First-principles data

## CoIr₂Si₆ (I4/mmm, no. 139)
PBEsol results
near-Fermi-level density of states (DOS, window half-width ≈ 0.2 eV): 0.353 states/eV per atom

## Fe₂Co₄InSi (R-3m, no. 166)
LDA results
remark: doubtful
near-Fermi-level density of states (DOS, window half-width ≈ 0.2 eV): 0.458 states/eV per atom
spin polarization near the Fermi level: -15.86 %

## ZrTiAs₂Br₂, nanosheet
LDA results
remark: doubtful
near-Fermi-level density of states (DOS, window half-width ≈ 0.2 eV): 0.310 states/eV per atom

## BaSrNb₂O₆ (P4/mmm, no. 123)
rSCAN results
near-Fermi-level density of states (DOS, window half-width ≈ 0.2 eV): 0.254 states/eV per atom

## HfTaSi₂ (R-3m, no. 166), -1% strain applied along the [11-20] axis
PBE results
near-Fermi-level density of states (DOS, window half-width ≈ 0.2 eV): 0.526 states/eV per atom
average electron speed at the Fermi level: 4.747 10⁵ m/s

## TaWCrC (P-3m1), +2.4% uniaxial strain along [0001]
PBEsol results
near-Fermi-level density of states (DOS, window half-width ≈ 0.2 eV): 0.855 states/eV per atom

## Mg3GaN (Pm-3m)
RPBE results
near-Fermi-level density of states (DOS, window half-width ≈ 0.2 eV): 0.316 states/eV per atom
VRH shear modulus G: 48.67 GPa
E_VRH: 118.0 GPa
elastic modulus C11: 116.4 GPa
elastic modulus C12: 44.28 GPa
elastic modulus C44: 59.48 GPa

## FeCoC₂ (Pmc2₁, no. 26), in the FeCoB₂ lattice
vdW-DF-cx results
near-Fermi-level density of states (DOS, window half-width ≈ 0.2 eV): 0.603 states/eV per atom
spin polarization near the Fermi level: 24.45 %
highest spin magnetic moment among all atomic sites: 0.237 μB

## CrCdSTe (P3m1), +1% uniaxial strain along [1-100], other dimensions held
PBEsol results
near-Fermi-level density of states (DOS, window half-width ≈ 0.2 eV): 0.548 states/eV per atom
average electron speed at the Fermi level: 3.490 10⁵ m/s
spin polarization near the Fermi level: 2.46 %
highest spin magnetic moment among all atomic sites: 3.207 μB
strain energy: 0.464 meV per atom
applied uniaxial stress (σ > 0 for tension): 0.863 GPa

## SbB₃N₄ (Pmm2, no. 25), in the AlB₃N₄ lattice
GFN1-xTB (tight binding) results
remark: doubtful: it relaxed to a cell whose proportions differ from the given one's by over 8%
near-Fermi-level density of states (DOS, window half-width ≈ 0.2 eV): 0.458 states/eV per atom

## NbP (P6₃/mmc, no. 194)
PBE results
near-Fermi-level density of states (DOS, window half-width ≈ 0.2 eV): 0.522 states/eV per atom
average electron speed at the Fermi level: 4.184 10⁵ m/s
total-energy difference E − E_I41md: 451.0 meV per atom
VRH shear modulus G: 39.67 GPa
E_VRH: 108.6 GPa
polycrystalline Poisson's ratio ν (Hill average): 0.368

## Ge2SbGaTe5 (P3m1)
optB86b-vdW results
near-Fermi-level density of states (DOS, window half-width ≈ 0.2 eV): 0.341 states/eV per atom